First-principles data

Crystal, Symmetry, Case, Functional, VBM depth below vacuum [eV], experiment
α-quartz SiO2, P3121, "(0001) surface, 5.5 Å film", GGA-PBEsol, 8.25, SiO2 (amorphous): ionisation energy = 9.4 eV
antifluorite Na2S, -, "(110) slab, 7.0 Å thick", HSE06@PBE, 5.20, -